First-principles data

DFT-r2SCAN run on Au3Zn2Al2 intermetallic (C2/m) finished: principal EFG component V_zz at the Zn site = 3.79 ×10²¹ V/m², Zn quadrupolar asymmetry parameter η_Q = 0.62, absolute value of eQV_zz/h at the zinc nucleus = 11.2 MHz, highest-frequency Zn NQR line = 3.15 MHz, principal EFG component V_zz at the Al site = -1.20 ×10²¹ V/m², Al quadrupolar asymmetry parameter η_Q = 0.52
DFT-r2SCAN run on vanadium disilicide (Fddd) finished: principal EFG component V_zz at the V site = -3.12 ×10²¹ V/m², V quadrupolar asymmetry parameter η_Q = 0.49, absolute value of eQV_zz/h at the vanadium nucleus = 3.92 MHz, highest-frequency V NQR line = 0.819 MHz, principal EFG component V_zz at the Si site = -2.38 ×10²¹ V/m², Si quadrupolar asymmetry parameter η_Q = 0.19
DFT-r2SCAN run on Ba2RhIr intermetallic (Amm2) finished: principal EFG component V_zz at the Rh site = 5.67 ×10²¹ V/m², Rh quadrupolar asymmetry parameter η_Q = 0.66
DFT-r2SCAN run on Li2Mg2IrAuIn2 (P-4m2) finished: principal EFG component V_zz at the Mg site = -0.93 ×10²¹ V/m², Mg quadrupolar asymmetry parameter η_Q = 0.71, absolute value of eQV_zz/h at the magnesium nucleus = 4.49 MHz, highest-frequency Mg NQR line = 1.25 MHz, principal EFG component V_zz at the In site = -8.11 ×10²¹ V/m², In quadrupolar asymmetry parameter η_Q = 0.69